## Ni1 Pt1 Si1 [#129]
rMS-RPBEl results
E_form: -0.7 eV/atom